Computed values

An O atom (neighbours Zn at 1.93 Å (which has 3 O), Zn at 2.02 Å (4 O), In at 2.10 Å (5 O), In at 2.25 Å (6 O); 2.25 Å from the defect) at an O vacancy (charge +2; the missing O was bonded to 1 In and 3 Zn; nearest metals Zn at 1.9 Å, Zn at 2.1 Å, In at 2.6 Å, Zn at 2.9 Å and Ga at 3.3 Å) in InGaZnO₄ quenched into the amorphous state at 270 K ps⁻¹ was studied in HSE06 ΔSCF on r²SCAN geometries (remark: not checked against measurements; a learned potential made the glass; includes a lasting rearrangement of the glass; without the cell's charged background, about 0.2 eV higher per unit of positive charge), where its oxygen 1s core-level binding energy minus its mean value in the film without defects equals 0.39 eV.